{"compound": "ScNi₂/O-terminated diamond(001) stack", "method": "r2SCAN", "interfacial energy γ [J/m²]": -5.02}
{"compound": "NiGe/c-BN(001) stack", "method": "r2SCAN", "interfacial energy γ [J/m²]": 4.47}
{"compound": "ZrSi₂/CdZnTe₂(110) stack", "method": "r2SCAN", "interfacial energy γ [J/m²]": 0.56}
{"compound": "Nb₅Si₃/Si(001) stack, with interfacial W", "method": "r2SCAN", "interfacial energy γ [J/m²]": 1.45}